Computed values

cubic WPt3 [Pm-3m] was studied in r2SCAN meta-GGA, where its volume equals 15.4 Å³/atom.
Within r2SCAN meta-GGA, cubic tellurium(VI) oxide (110) [Im-3] (remark: may be polar) is found to have a surface energy of 1.40 J/m2.
trigonal Cr2Ge [P31m] was studied in r2SCAN meta-GGA, where its formation energy equals -0.01 eV/atom.
tetragonal ThCo2 [I41/amd] was studied in r2SCAN meta-GGA, where its volume equals 18.6 Å³/atom.